Crystal, Case, Method, Remark, "Lower bound on the uptake rate on Ru(0001) relative to that on SiOCH at 150 °C, as log10", "Upper bound of log_10(r_Ru(0001)/r_SiOCH), r = uptake rate, at 150 °C"
"bare Ru(0001) versus methylated amorphous SiO2 (a model of SiOCH), with 2.8 Si-CH3 and 1.4 OH per nm²", "initial uptake of bis(ethylcyclopentadienyl)ruthenium after the inhibitor iodoethane (100 Pa; a full layer wherever it stays), precursor at 10 Pa", transition-state theory on optB88-vdW//r2SCAN+rVV10 (no better than guessing on published processes), "r2SCAN+rVV10 missed its lab check on sticking probabilities; first steps on ideal surfaces, not a film's selectivity; one patch of a glass that a learned potential made; the limits are for a further step that takes 1 s or no time; the slab may have a lower form; this approach missed its lab check on selectivity; uptake on Ru(0001) is rough; uptake on SiOCH may be too high", 6.2, 9.9